Computed values

non-crystalline Si<sub>3</sub>N<sub>4</sub> with 4.3 surface NH<sub>2</sub> and 4.3 surface NH per square nanometer, reaction [C4H6O2]H* + RuO4 → [C4H6O2]ORuO2(OH)* at a full inhibitor layer of butanoic acid (bound by nPrCOOH + NH2* → C4H7O2* + NH3; 4.3 per nm²), 1.16 nm² supercell
functional: r²SCAN+rVV10
remark: one patch of a glass that a learned potential made; the slab has a lower form
length of the reacting H–O bond in the transition-state structure: 1.15 Å
length of the reacting C–O bond in the transition-state structure: 2.52 Å
length of the reacting C–H bond in the transition-state structure: 1.44 Å

a-SiO<sub>2</sub> (4.1 OH/nm²), reaction O-H* + Ru(acac)3 → O-Ru(acac)2* + Hacac (Ru(acac)3 = tris(acetylacetonato)ruthenium) at a full inhibitor layer of bis(dimethylamino)dimethylsilane (bound by SiMe2(NMe2)2 + H* → SiC4H12N* + C2H7N; 2.1 per nm²), less one molecule per cell,, 1.45 nm² supercell
functional: r²SCAN+rVV10
remark: one patch of a glass that a learned potential made; the reference layer relaxed to a lower form; the slab has a lower form
shorter reacting H–O bond distance at the saddle point: 1.02 Å
transition-state H-O distance of the reacting pairs, longer of the two: 1.44 Å
minimum reacting Ru-O separation at the transition state among 3: 2.05 Å
d(Ru–O)_TS, longest of 3 reacting pairs: 2.78 Å